With DFT (PBE), we obtain for the (001) surface of monoclinic HfO2 (P21/c) (7.9 Å film) an IP of 7.14 eV.
Calculations on the (010) PdPtSi2 surface (Pmc21) (18.0 Å slab) with optB86b-vdW yield a vacuum work function of 4.94 eV.
Calculations on the (100) Sn4PbSe5 surface (I4/mmm) (4.2 Å slab) with DFT (PBE) yield a conduction band minimum below the vacuum level of 3.52 eV.
Calculations on NaAlGe (P4/nmm) with revPBE yield an electronic DOS in a window of about ±0.4 eV centered on the Fermi energy of 0.148 states/eV per atom.
Calculations on the neutral N vacancy in rocksalt TiN (Fm-3m) (32-atom supercell) with DFT (PBEsol) yield an electronic DOS in a window of about ±0.4 eV centered on the Fermi energy of 0.415 states/eV per atom.
Calculations on the (11-20) ordered Cd0.5Zn0.5O surface (R3m) (5.0 Å slab) with PET-OMat-S (machine-learned potential) yield a surface energy per unit area of 0.70 J m⁻².
Calculations on CrB-type BaPb (Cmcm) with DFT (PBEsol) yield a volume of 40.0 Å³ per atom.
With r2SCAN meta-GGA, we obtain for the (110) surface of GeSiO4 (I41md) (4.3 Å film) an IP of 9.09 eV.
Calculations on a neutral Li interstitial in WMoS4 (R3m) (24-atom cell, from the pure elements) with DFT-LDA (remark: doubtful: it includes the strain energy of another functional's geometry) yield a ΔE_f of -0.57 eV.
Calculations on Bi2Sb2STe4Se (Cm) with rVV10 (remark: doubtful: it includes the strain energy of another functional's geometry) yield a formation energy of -0.20 eV per atom.
With r2SCAN meta-GGA, we obtain for SnC3Si8 (Cm) (remark: doubtful: it includes the strain energy of another functional's geometry) an enthalpy of mixing ΔH_mix from the Cm end members SnSi2 and CSi2 of -46.41 meV per atom.
Experiment gives TiO2 (rutile, P42/mnm) a mean surface energy of 2.2 J/m² (anhydrous surface). With SevenNet-l3i5 (machine-learned potential), we obtain for the (100) surface of TiO2(B) (C2/m) (5.9 Å film) a surface energy per unit area of 0.36 J m⁻².